Crystal & Symmetry & Functional & Average of the 12 shortest interatomic distances from the Li site [Å] \\
\hline
Pt$_{5}$Li & #12 & r2SCAN meta-GGA & 2.727 \\